CsN (space group Immm)
functional: r²SCAN
crystal density: 4.05 g/cm^3
decomposition energy ΔE$_{d}$ (compound minus competing phases): 61 meV atom⁻¹
energy of cohesion: 2.85 eV/atom